OFR2 predicts that the hafnium titanium zinc nitride HfTi7Zn4N4 in Aem2 (far pair) has a density of states within about 0.4 eV of the Fermi level of 0.505 states/eV per atom.

DFT (PBEsol) predicts that a film with its surfaces parallel to the (001) planes of TiCoGa2 intermetallic (about 9 Å thick (on the ordered crystal's own axes), with Si for the outermost Ga) has a density of states within about 0.2 eV of the Fermi level of 0.761 states/eV per atom.